Calculations on Hf4Ru3Co (Pmmm) (-0.5% biaxial strain in the (001) plane) with GGA-PBEsol yield a cell length a of 3.171 Å, a unit-cell edge length b of 4.479 Å, a cell parameter along the c axis of 9.030 Å, a mass density of 13.94 g/cm^3, an average distance from each atom to its closest neighbor of 2.736 Å and a shortest Co nearest-neighbour distance of 2.724 Å.